Simulation summary

r²SCAN gives a Si dangling bond (backed by three O) with added OH near the interface of SiO2 on Si(001) (model 2) (2.6 Å into the amorphous SiO2 from interface 1) (remark: one site in one model; the site was built around H, so may be tight; a lower structure may be missing; its depth differs with its charge; not checked against measurements) a passivation reaction energy (negative if exothermic) exchanging atoms with O2 molecules and H2 molecules at a Fermi level at mid-gap of Si of -5.55 eV and an energy change on passivation by H2O, giving off 1/2 H2, with the Fermi level at the centre of the silicon band gap (negative if energy is released) of -3.06 eV.